DFT results

- amorphous InGaZnO4, Ga atom (with a share of the trapped electrons; neighbours O at 1.85, 1.93 and 1.97 Å; nearest metal Zn at 2.42 Å; 1.53 Å from the defect) at an O vacancy (charge 0; the missing O was bonded to 1 Ga and 3 Zn; nearest metals Ga at 1.5 Å, Zn at 1.5 Å, Zn at 2.6 Å, Zn at 2.7 Å and Ga at 3.6 Å): HSE06 ΔSCF on r²SCAN geometries (remark: not checked against measurements; a learned potential made the glass) core-level Ga 2p binding-energy shift (relative to its element's mean in the defect-free film) -0.29 eV